Calculations on an In atom (bonded to 6 O; 2.75 Å from the defect) at interstitial H (charge -1; as a hydroxyl; nearest metals Ga at 2.5 Å, Zn at 2.6 Å, Zn at 2.7 Å, In at 2.7 Å and Zn at 2.8 Å) in amorphous InGaZnO4 (cooled at 270 K/ps) with LAK on r2SCAN geometries (remark: such values missed their lab check, which had only other elements; a learned potential made the glass; it may ionize in a larger cell; metals trap two of the electrons, and in HSE06 such forms are almost never as stable as charge +1; includes a lasting rearrangement of the glass) yield a ¹¹⁵In C_Q of 202 MHz.
Calculations on an In atom (bonded to 6 O; 2.60 Å from the defect) at interstitial H (charge +1; as a hydroxyl; nearest metals Zn at 2.3 Å, Zn at 2.3 Å, In at 2.6 Å, Ga at 2.8 Å and In at 3.0 Å) in amorphous oxide with a metal composition of In:Ga:Zn = 2:1:1 with LAK on r2SCAN geometries (remark: such values missed their lab check, which had only other elements; a learned potential made the glass) yield a ¹¹⁵In C_Q of -208 MHz.